Calculated properties

At the DFT-r2SCAN level, Ba4Fe4O11 [Amm2] shows a shear modulus of 55 GPa and a Young's modulus of 143 GPa.
At the DFT-r2SCAN level, Sc2Re2B2C [C2/m] shows a shear modulus of 123 GPa and a Young's modulus of 311 GPa.